First-principles data

Bi$_2$InSbTe$_3$Se$_3$, $\mathrm{Sb_{Bi}}$[0] (next to 4 Se and 2 Te) in a sheet, 20-atom supercell, referenced to the pure elements by SevenNet-l3i5 (machine-learned potential) => defect formation energy 0.28 eV
MgZn$_2$Te$_3$ (space group Cm, No. 8), $\mathrm{v_{Te}}$[0] (site 1 of 6), 36-atom supercell, referenced to the pure elements by MACE-MPA-0 (machine-learned potential) => defect formation energy 3.10 eV
mäkinenite (NiSe), $\mathrm{v_{Se}}$[0], 30-site supercell, μ_Se at the Se-rich limit by DFT-PBEsol => defect formation energy 2.19 eV
Ge3Si3N8 (space group R3), neutral N vacancy (next to 1 Ge and 2 Si), 28-atom cell, from the pure elements by DFT (LDA) (remark: doubtful: it includes the strain energy of another functional's geometry) => defect formation energy 4.70 eV
Al3As2Sb (space group I-4m2), neutral Al-on-Sb antisite, 54-atom cell, from the pure elements by DFT-PBE (remark: doubtful) => defect formation energy 2.12 eV
Ga$_2$AlN$_3$ (space group P3m1, No. 156), $\mathrm{v_{Al}}$[0] (site 1 of 2), 36-atom supercell, referenced to the pure elements by DFT-PBE => defect formation energy 8.70 eV
ordered CdSe$_{0.5}$Te$_{0.5}$ (space group R3m, No. 160), $\mathrm{Te_{Se}}$[0], 28-atom supercell, referenced to the pure elements by DFT-PBEsol => defect formation energy 0.32 eV
ordered Sn$_{0.25}$Ge$_{0.75}$ (space group R3m, No. 160), $\mathrm{H_{i}}$[0], 28-site supercell, μ_Sn at the Sn-rich limit by DFT-PBEsol => defect formation energy 1.07 eV
ordered Sn$_{0.1}$Si$_{0.4}$Ge$_{0.5}$ (space group I$\bar{4}$m2, No. 119), $\mathrm{F_{i}}$[0], 30-atom supercell, referenced to the pure elements by PET-MAD-S 1.6 (machine-learned potential) => defect formation energy -1.98 eV
LiCaP (space group P31m), neutral Li vacancy, 27-atom cell, from the pure elements by DFT-PBEsol => defect formation energy 2.17 eV
ordered Hf$_{0.25}$Zr$_{0.75}$O$_2$ (space group I$\bar{4}$2m, No. 121), $\mathrm{v_{Zr}}$[0] (8-fold site), 24-atom supercell, referenced to the pure elements by DFT-r2SCAN => defect formation energy 18.56 eV
LuScSi$_2$O$_7$ (space group C2, No. 5), $\mathrm{v_{Si}}$[0], 33-atom supercell, referenced to the pure elements by r²SCAN+rVV10 (remark: doubtful: it includes the strain energy of another functional's geometry) => defect formation energy 15.78 eV